First-principles data

formula  system  theory  remark  Arrhenius activation energy for desorption of the gaseous product at 250 °C [eV]  log10 of the desorption rate constant of the gaseous product in s⁻¹ at 250 °C
amorphous SiO2 with 4.1 OH per nm²  reaction Ru(chd)(CO)3 → Ru(chd)(CO)2* + CO (Ru(chd)(CO)3 = tricarbonyl(1,3-cyclohexadiene)ruthenium), 1.45 nm² cell, gas at 10 Pa  transition-state theory on optB88-vdW//r²SCAN+rVV10  not checked against measurements; one patch of a glass that a learned potential made; the slab has a lower form; with estimated vibrations  0.12  12.3